Simulation summary

Compound & Space group & System & Theory & Result \\
\hline
RuPd$_{7}$ intermetallic & #194 & - & r²SCAN & maximum magnetic moment on an individual atom 2.46 μB; J$_{s}$ 0.54 T; magnitude of the spin polarization at the Fermi level 74 %; energy by which FM order is favored over the best competing order 14.4 meV per magnetic atom \\
cesium silver zirconium sulfide (CsAgZrS$_{3}$) & #11 & - & r²SCAN+rVV10 & average volume per atom 25.6 Å3/atom \\
Ca2HfZrO6 & R3 & - & r²SCAN & static dielectric constant κ 21.1 \\
H1 Ir8 Os8 V8 Zn8 & #44 & spin-paired calculation & r²SCAN & E$_{form}$ -0.29 eV per atom \\